Calculations on Ti<sub>Al</sub>-Ge<sub>Al</sub> in aluminium nitride (charge -1, spin 1/2, about Cs symmetry, nucleus: Al with 4 N at 1.83 to 1.91 Å, 3.29 Å from the atom with the most spin, mean of 2 alike) with HSE (remark: the isotropic part lacks core polarization) yield a ²⁷Al isotropic hyperfine coupling constant of 8.22 MHz and a ²⁷Al anisotropic hyperfine constant b (A∥ = a + 2b) of 0.76 MHz.